First-principles data

According to r²SCAN, AlDyO3 perovskite has a dν/dP of the highest-wavenumber mode of 5.5 cm-1/GPa, a Grüneisen constant of the highest-frequency vibration of 1.58, a minimum mode Grüneisen parameter for frequencies at or above 50 cm-1 of -0.13 and a bulk modulus B of 212 GPa.
According to r²SCAN, La6BiO12 (R-3) has a root-mean-square displacement of La along one axis at 0 K of 0.034 angstrom, a root-mean-square displacement of Bi along one axis at 0 K of 0.027 angstrom and a root-mean-square displacement of O along one axis at 0 K of 0.061 angstrom.